Tl2WO6 in P2/c, element: Li by HSE → mean binding energy of lithium atoms in the host's interstices 3.42 eV, average Li intercalation voltage 3.42 V, volume expansion upon Li insertion 16.8 %, calculated band gap after filling with lithium 2.34 eV
GeV2MoO10 in P21, element: Li by r2SCAN+U → mean binding energy of lithium atoms in the host's interstices 2.96 eV, average Li intercalation voltage 2.96 V, volume expansion upon Li insertion -2.6 %, inserted Li per f.u. 1, energy above the convex hull of competing phases when fully loaded with lithium 64 meV/atom